a single N-for-O substitution in an amorphous oxide with cation composition In:Ga:Zn = 1:3:2 (at an O site originally bonded to Ga at 1.86 Å, Ga at 1.89 Å, In at 2.19 Å) was studied in HISS (remark: a learned potential made the glass; not checked against measurements, and a related check on crystals missed; one site in one model), where its V_O filling energy per ½N2 (charge 0 vacant, -1 occupied, εF at the CBM, negative if energy is released) equals -1.21 eV and its V_O filling energy per ½N2 (charge +2 vacant, -1 occupied, εF at the CBM, negative if energy is released) equals -2.97 eV.
a single N-for-O substitution in an amorphous oxide with cation composition In:Ga:Zn = 2:1:3 (mean over sites) was studied in DFT-r2SCAN (remark: a learned potential made the glass; not checked against measurements, and a related check on crystals missed; the sites that gave a value needn't be typical), where its V_O filling energy per ½N2 (charge 0 vacant, -1 occupied, εF at the CBM, negative if energy is released) equals 0.85 eV and its V_O filling energy per ½N2 (charge +2 vacant, -1 occupied, εF at the CBM, negative if energy is released) equals 1.48 eV.
Within DFT-HSE06, a single F-for-O substitution in an amorphous oxide with cation composition In:Ga:Zn = 5:1:3 (at an O site originally bonded to Zn at 1.91 Å, Zn at 1.98 Å, In at 2.16 Å, In at 2.23 Å) (remark: a learned potential made the glass; not checked against measurements; one site in one model) is found to have a V_O filling energy per ½F2 (charge 0 vacant, +1 occupied, εF at the CBM, negative if energy is released) of -4.41 eV and a V_O filling energy per ½F2 (charge +2 vacant, +1 occupied, εF at the CBM, negative if energy is released) of -3.76 eV.
Cl occupying the oxygen site in underdense a-InGaZnO4 (ρ = 5.24 g cm⁻³) (at an O site originally bonded to Ga at 1.86 Å, Ga at 1.90 Å, Zn at 2.03 Å, Zn at 2.27 Å) was studied in DFT-HSE06 (remark: a learned potential made the glass; not checked against measurements; one site in one model), where its V_O filling energy per ½Cl2 (charge 0 vacant, +1 occupied, εF at the CBM, negative if energy is released) equals -1.99 eV and its V_O filling energy per ½Cl2 (charge +2 vacant, +1 occupied, εF at the CBM, negative if energy is released) equals -1.59 eV.
Within DFT-HSE06, N on O's site in amorphous Ga2O3 (at an O site originally bonded to Ga at 1.81 Å, Ga at 1.87 Å, Ga at 1.92 Å) (remark: a learned potential made the glass; not checked against measurements, and a related check on crystals missed; one site in one model) is found to have a V_O filling energy per ½N2 (charge 0 vacant, -1 occupied, εF at the CBM, negative if energy is released) of -0.95 eV and a V_O filling energy per ½N2 (charge +2 vacant, -1 occupied, εF at the CBM, negative if energy is released) of -2.10 eV.
a substitutional nitrogen impurity (N_O) in an amorphous oxide of In and Ga in the atomic ratio 1:1 (at an O site originally bonded to Ga at 1.89 Å, Ga at 1.92 Å, In at 2.16 Å, Ga at 2.20 Å) was studied in DD-PBE0 (remark: a learned potential made the glass; not checked against measurements, and a related check on crystals missed; one site in one model), where its V_O filling energy per ½N2 (charge 0 vacant, -1 occupied, εF at the CBM, negative if energy is released) equals 0.13 eV and its V_O filling energy per ½N2 (charge +2 vacant, -1 occupied, εF at the CBM, negative if energy is released) equals -0.43 eV.
Within DFT-HSE06, a single F-for-O substitution in an amorphous oxide with cation composition In:Ga:Zn = 10:1:1 (mean over 3 sites with 4 In around the replaced O) (remark: a learned potential made the glass; not checked against measurements; the sites that gave a value needn't be typical) is found to have a V_O filling energy per ½F2 (charge 0 vacant, +1 occupied, εF at the CBM, negative if energy is released) of -4.65 eV.
Within DD-PBE0, N on O's site in amorphous In2O3 (at an O site originally bonded to In at 2.15 Å, In at 2.17 Å, In at 2.20 Å, In at 2.33 Å) (remark: a learned potential made the glass; not checked against measurements, and a related check on crystals missed; one site in one model) is found to have a V_O filling energy per ½N2 (charge 0 vacant, -1 occupied, εF at the CBM, negative if energy is released) of 0.64 eV and a V_O filling energy per ½N2 (charge +2 vacant, -1 occupied, εF at the CBM, negative if energy is released) of 0.58 eV.
Within HISS, N on O's site in amorphous In-Zn oxide (In:Zn = 1:2) (at an O site originally bonded to Zn at 1.92 Å, Zn at 1.99 Å, Zn at 2.06 Å, In at 2.28 Å) (remark: a learned potential made the glass; not checked against measurements, and a related check on crystals missed; one site in one model) is found to have a V_O filling energy per ½N2 (charge 0 vacant, -1 occupied, εF at the CBM, negative if energy is released) of 0.27 eV and a V_O filling energy per ½N2 (charge +2 vacant, -1 occupied, εF at the CBM, negative if energy is released) of -0.02 eV.
Within DFT-r2SCAN, a substitutional nitrogen impurity (N_O) in an amorphous oxide of In and Ga in the atomic ratio 1:2 (at an O site originally bonded to Ga at 1.85 Å, In at 2.12 Å, In at 2.19 Å, Ga at 2.21 Å) (remark: a learned potential made the glass; not checked against measurements, and a related check on crystals missed; one site in one model) is found to have a V_O filling energy per ½N2 (charge 0 vacant, -1 occupied, εF at the CBM, negative if energy is released) of -0.85 eV and a V_O filling energy per ½N2 (charge +2 vacant, -1 occupied, εF at the CBM, negative if energy is released) of -1.22 eV.
a substitutional nitrogen impurity (N_O) in an amorphous oxide of In and Ga in the atomic ratio 3:1 (at an O site originally bonded to Ga at 1.84 Å, Ga at 1.88 Å, In at 2.18 Å) was studied in HSE06 (relaxed in HSE06) (remark: a learned potential made the glass; not checked against measurements, and a related check on crystals missed; one site in one model), where its V_O filling energy per ½N2 (charge 0 vacant, -1 occupied, εF at the CBM, negative if energy is released) equals 0.16 eV and its V_O filling energy per ½N2 (charge +2 vacant, -1 occupied, εF at the CBM, negative if energy is released) equals 0.35 eV.
a single Cl-for-O substitution in an amorphous oxide with cation composition In:Ga:Zn = 1:4:1 (at an O site originally bonded to Ga at 1.82 Å, Zn at 1.96 Å, In at 2.08 Å) was studied in HSE06 (relaxed in HSE06) (remark: a learned potential made the glass; not checked against measurements; one site in one model), where its V_O filling energy per ½Cl2 (charge 0 vacant, +1 occupied, εF at the CBM, negative if energy is released) equals -1.11 eV and its V_O filling energy per ½Cl2 (charge +2 vacant, +1 occupied, εF at the CBM, negative if energy is released) equals -2.87 eV.
F on O's site in amorphous In-Ga-Zn oxide (In:Ga:Zn = 2:1:1) (at an O site originally bonded to Ga at 1.86 Å, Ga at 1.88 Å, Zn at 2.10 Å, In at 2.14 Å) was studied in HSE06 (relaxed in HSE06) (remark: a learned potential made the glass; not checked against measurements; one site in one model), where its V_O filling energy per ½F2 (charge 0 vacant, +1 occupied, εF at the CBM, negative if energy is released) equals -4.13 eV and its V_O filling energy per ½F2 (charge +2 vacant, +1 occupied, εF at the CBM, negative if energy is released) equals -4.38 eV.
N on O's site in amorphous In-Ga-Zn oxide (In:Ga:Zn = 1:1:4) (at an O site originally bonded to Zn at 1.97 Å, Zn at 1.97 Å, In at 2.08 Å, In at 2.48 Å) was studied in DFT-r2SCAN (remark: a learned potential made the glass; not checked against measurements, and a related check on crystals missed; one site in one model), where its V_O filling energy per ½N2 (charge 0 vacant, -1 occupied, εF at the CBM, negative if energy is released) equals 0.97 eV and its V_O filling energy per ½N2 (charge +2 vacant, -1 occupied, εF at the CBM, negative if energy is released) equals 1.21 eV.
Within DFT-HSE06, a single N-for-O substitution in an amorphous oxide with cation composition In:Ga:Zn = 2:3:1 (at an O site originally bonded to Ga at 1.86 Å, Ga at 2.06 Å, In at 2.20 Å, In at 2.23 Å) (remark: a learned potential made the glass; not checked against measurements, and a related check on crystals missed; one site in one model) is found to have a V_O filling energy per ½N2 (charge 0 vacant, -1 occupied, εF at the CBM, negative if energy is released) of -0.81 eV and a V_O filling energy per ½N2 (charge +2 vacant, -1 occupied, εF at the CBM, negative if energy is released) of -1.23 eV.
a substitutional chlorine impurity (Cl_O) in an amorphous oxide of In and Ga in the atomic ratio 2:1 (mean over sites) was studied in HISS (remark: a learned potential made the glass; not checked against measurements; only 4 of 8 sites gave a value; the sites that gave a value needn't be typical), where its V_O filling energy per ½Cl2 (charge 0 vacant, +1 occupied, εF at the CBM, negative if energy is released) equals -1.92 eV and its V_O filling energy per ½Cl2 (charge +2 vacant, +1 occupied, εF at the CBM, negative if energy is released) equals -1.74 eV.
Within HISS, a single N-for-O substitution in an amorphous oxide with cation composition In:Ga:Zn = 1:1:2 (at an O site originally bonded to Ga at 1.86 Å, Ga at 1.88 Å, Zn at 1.99 Å) (remark: a learned potential made the glass; not checked against measurements, and a related check on crystals missed; one site in one model) is found to have a V_O filling energy per ½N2 (charge 0 vacant, -1 occupied, εF at the CBM, negative if energy is released) of -0.44 eV and a V_O filling energy per ½N2 (charge +2 vacant, -1 occupied, εF at the CBM, negative if energy is released) of -1.94 eV.
a single F-for-O substitution in an amorphous oxide with cation composition In:Ga:Zn = 4:1:1 (at an O site originally bonded to In at 2.07 Å, In at 2.10 Å, In at 2.23 Å) was studied in DD-PBE0 (remark: a learned potential made the glass; not checked against measurements; one site in one model), where its V_O filling energy per ½F2 (charge 0 vacant, +1 occupied, εF at the CBM, negative if energy is released) equals -4.47 eV and its V_O filling energy per ½F2 (charge +2 vacant, +1 occupied, εF at the CBM, negative if energy is released) equals -4.59 eV.
a single F-for-O substitution in an amorphous oxide with cation composition In:Ga:Zn = 1:3:6 (at an O site originally bonded to Ga at 1.83 Å, Zn at 1.94 Å, Zn at 1.94 Å, Zn at 2.40 Å) was studied in HSE06 (relaxed in HSE06) (remark: a learned potential made the glass; not checked against measurements; one site in one model), where its V_O filling energy per ½F2 (charge 0 vacant, +1 occupied, εF at the CBM, negative if energy is released) equals -3.92 eV and its V_O filling energy per ½F2 (charge +2 vacant, +1 occupied, εF at the CBM, negative if energy is released) equals -4.51 eV.
a single F-for-O substitution in an amorphous oxide with cation composition In:Ga:Zn = 1:2:1 (at an O site originally bonded to Zn at 1.87 Å, Zn at 1.91 Å, In at 1.99 Å) was studied in DFT-r2SCAN (remark: a learned potential made the glass; not checked against measurements; one site in one model), where its V_O filling energy per ½F2 (charge 0 vacant, +1 occupied, εF at the CBM, negative if energy is released) equals -4.14 eV and its V_O filling energy per ½F2 (charge +2 vacant, +1 occupied, εF at the CBM, negative if energy is released) equals -4.78 eV.
Within HISS, a substitutional fluorine impurity (F_O) in an amorphous oxide of Ga and Zn in the atomic ratio 2:1 (at an O site originally bonded to Ga at 1.85 Å, Ga at 1.90 Å, Ga at 1.90 Å) (remark: a learned potential made the glass; not checked against measurements; one site in one model) is found to have a V_O filling energy per ½F2 (charge 0 vacant, +1 occupied, εF at the CBM, negative if energy is released) of -3.19 eV and a V_O filling energy per ½F2 (charge +2 vacant, +1 occupied, εF at the CBM, negative if energy is released) of -5.37 eV.
Within HSE06 (relaxed in HSE06), a single N-for-O substitution in an amorphous oxide with cation composition In:Ga:Zn = 3:2:1 (at an O site originally bonded to In at 2.08 Å, In at 2.13 Å, In at 2.27 Å) (remark: a learned potential made the glass; not checked against measurements, and a related check on crystals missed; one site in one model) is found to have a V_O filling energy per ½N2 (charge 0 vacant, -1 occupied, εF at the CBM, negative if energy is released) of 0.66 eV and a V_O filling energy per ½N2 (charge +2 vacant, -1 occupied, εF at the CBM, negative if energy is released) of 0.03 eV.
Within HSE06 (relaxed in HSE06), F on O's site in amorphous In-Ga-Zn oxide (In:Ga:Zn = 2:1:2) (at an O site originally bonded to Ga at 1.82 Å, In at 2.17 Å, In at 2.27 Å, In at 2.31 Å) (remark: a learned potential made the glass; not checked against measurements; one site in one model) is found to have a V_O filling energy per ½F2 (charge 0 vacant, +1 occupied, εF at the CBM, negative if energy is released) of -4.29 eV and a V_O filling energy per ½F2 (charge +2 vacant, +1 occupied, εF at the CBM, negative if energy is released) of -4.36 eV.
F on O's site in amorphous Ga-Zn oxide (Ga:Zn = 1:2) (at an O site originally bonded to Ga at 1.86 Å, Ga at 1.87 Å, Zn at 2.00 Å) was studied in DD-PBE0 (remark: a learned potential made the glass; not checked against measurements; one site in one model), where its V_O filling energy per ½F2 (charge 0 vacant, +1 occupied, εF at the CBM, negative if energy is released) equals -3.48 eV and its V_O filling energy per ½F2 (charge +2 vacant, +1 occupied, εF at the CBM, negative if energy is released) equals -5.17 eV.